First-principles data

Compound & System & Functional & Remark & ¹⁷O quadrupole coupling constant (C_Q) [MHz] & Quadrupole asymmetry parameter η \\
\hline
amorphous InGaZnO4 (cooled at 270 K/ps) & O atom (bonded to 2 In and 2 Zn; 2.77 Å from the defect) at an O vacancy holding one H (charge -1; as H on metal; the missing O was bonded to 2 In, 1 Ga and 1 Zn; nearest metals Zn at 1.8 Å, In at 1.8 Å, Ga at 1.9 Å, In at 2.7 Å and Ga at 3.3 Å) & DFT-r2SCAN & such values missed their lab check; a learned potential made the glass; it may ionize in a larger cell; metals trap two of the electrons, and in HSE06 such forms are almost never as stable as charge +1; includes a lasting rearrangement of the glass & -3.85 & 0.27 \\